Calculated properties

HSE06 run on trigonal Al3Ni2Ru (P-3m1, no. 164), +0.75% (11-20) biaxial strain finished: theoretical electronic band gap = 0.0 eV
HSE06 run on monoclinic Nb2CaSe6 (C2/m, no. 12) finished: theoretical electronic band gap = 1.1 eV
MS-PBEl run on Sr4GeS5 (I4/m) finished: theoretical electronic band gap = 2.0 eV
WC run on monoclinic CsBrCl6 (C2/m, no. 12) finished: theoretical electronic band gap = 1.5 eV
HSE06 run on orthorhombic ZnPb3S4 (Pmn2_1, no. 31), same cell size and shape as Pb3SnS4 finished: theoretical electronic band gap = 1.8 eV
MS-PBEl run on tetragonal W7Ta (P4/mmm, no. 123) finished: theoretical electronic band gap = 0.0 eV
HSE12 run on Zr8W (I4/mmm) finished: theoretical electronic band gap = 0.0 eV
HISS run on Ti2Co5NiAl4 (I4/mmm), +1.5% uniaxial strain along [001], other dimensions held finished: theoretical electronic band gap = 0.0 eV
HSE06+D3(BJ) run on HfZr2S3Se3 (Cm), -0.8% biaxial strain in the (001) plane finished: theoretical electronic band gap = 1.2 eV
PBEsol+DMFT run on tetragonal Al2PtRh2IrMn2 (P-4m2, no. 115) finished: theoretical electronic band gap = 0.0 eV
HSE06 run on rhombohedral NiMo2W (R-3m, no. 166) finished: theoretical electronic band gap = 0.0 eV
HSE12 run on hexagonal NiAuBa2Sb2 (P-6m2, no. 187) finished: theoretical electronic band gap = 0.0 eV